{"formula": "K4Nb6O17", "sg": "Pna2_1, no. 33", "xc": "DFT-LDA", "top Γ-point phonon frequency ν_max with the long-range dipole-dipole (LO-TO) correction [cm-1]": 946}